Calculated properties

Calculations on Ca2CuSnN (space group P4/mmm, No. 123) with AM05 (remark: doubtful: it includes the strain energy of another functional's geometry) yield a ΔEf of -0.43 eV per atom.
Calculations on Sr2CuAl (space group R3m, No. 160) with LDA (remark: doubtful: it includes the strain energy of another functional's geometry) yield a ΔEf of -0.10 eV per atom.
With optB86b-vdW, we obtain for ordered SnS0.5Se0.25Te0.25 (space group Cm, No. 8) (remark: doubtful: it includes the strain energy of another functional's geometry) a ΔEf of -0.46 eV per atom.
Calculations on Rb2AuF (space group R-3m, No. 166) with r2SCAN-L yield a ΔEf of -1.51 eV per atom.
Calculations on HgBe2S2Te (space group P3m1, No. 156) with PBEsol yield a ΔEf of -0.48 eV per atom.
Calculations on Sn3C2Si3 (space group P3m1) with HSE06 yield a ΔEf of 0.28 eV per atom.
With HSE06, we obtain for MnNiP4 (space group P2/m, No. 10) a ΔEf of -0.26 eV per atom.
With r²SCAN, we obtain for Cr10MnCu (space group C2/m, No. 12) (remark: doubtful) a ΔEf of 0.08 eV per atom.
With MACE-MPA-0 (machine-learned potential), we obtain for Hf4AuZn (space group Cmmm) a ΔEf of -0.30 eV per atom.
With LAK, we obtain for Ca6S5Se (space group C2/m, No. 12) (remark: doubtful: it includes the strain energy of another functional's geometry) a ΔEf of -2.42 eV per atom.
Calculations on ordered Cd0.2Zn0.8Se0.2Te0.8 (space group R3m, No. 160) with PBEsol yield a ΔEf of -0.42 eV per atom.
With BEEF-vdW, we obtain for VAuGa (space group P-62m, No. 189) (remark: not the ground state) a ΔEf of 0.04 eV per atom.
With BEEF-vdW, we obtain for Ti6ZnAl (space group Pm-3, No. 200) a ΔEf of -0.17 eV per atom.
Calculations on cubic CaF2 (started as fluorite) with LDA yield a ΔEf of -4.20 eV per atom. In the lab, it shows a formation enthalpy of -290.3 kcal/mol, or -4.196 eV/atom.
Calculations on Ca2Ga4SO7 (space group R3m) with SevenNet-0 (machine-learned potential) yield a ΔEf of -1.96 eV per atom.
Calculations on Ba4Au4BiSb3 (space group P-43m, No. 215) with PBEsol yield a ΔEf of -0.70 eV per atom.
Calculations on Cu4As (space group I4/m, No. 87) with PBEsol yield a ΔEf of 0.03 eV per atom.
Calculations on Mg2PtO4 (space group Imma, No. 74) with LDA (remark: doubtful: it includes the strain energy of another functional's geometry) yield a ΔEf of -2.13 eV per atom.
Calculations on ordered MgSiAs1.5P0.5 (space group C2, No. 5) with r²SCAN yield a ΔEf of -0.45 eV per atom.
Calculations on CuSiO3 (space group Pmma, No. 51) with r2SCAN+rVV10 (remark: not the ground state) yield a ΔEf of -2.10 eV per atom.
With PET-MAD-S 1.6 (machine-learned potential), we obtain for Sc4InAl2N7 (space group R3m, No. 160) a ΔEf of -1.62 eV per atom.
With PBEsol, we obtain for Pt2CuAl (space group Fm-3m) a ΔEf of -0.66 eV per atom.
With PET-OMAD-S (machine-learned potential), we obtain for Tl2SCl6 (space group Fm-3m, No. 225) a ΔEf of -0.60 eV per atom.
With PET-OMat-S (machine-learned potential), we obtain for Ti2IrRh (space group Fm-3m, No. 225) a ΔEf of -0.78 eV per atom.
With HSE06, we obtain for PbSiO4 (space group Cmmm, No. 65) (remark: doubtful: it includes the strain energy of another functional's geometry) a ΔEf of -1.58 eV per atom.
With PBEsol, we obtain for MgTaAu2 (space group Pmmm, No. 47) a ΔEf of -0.29 eV per atom.
With PET-OMat-S (machine-learned potential), we obtain for TaW2NbP4 (space group P-6m2) a ΔEf of -0.68 eV per atom.
With PBEsol, we obtain for CoS (space group F-43m, No. 216) a ΔEf of -0.41 eV per atom. Experiment gives CoS (P63/mmc) a formation enthalpy of -20.2 kcal/mol (298 K).
With MACE-MPA-0 (machine-learned potential), we obtain for CrGa2 (space group P6/mmm) a ΔEf of 0.14 eV per atom.
With r²SCAN, we obtain for InBNP (space group Pmc21, No. 26) a ΔEf of -0.18 eV per atom.
Calculations on Ti3Ga5 (space group Pmmm, No. 47) with HSE06 yield a ΔEf of -0.49 eV per atom.
With PBEsol, we obtain for Sc4NiPt3Sb4 (space group P-43m, No. 215) a ΔEf of -1.12 eV per atom.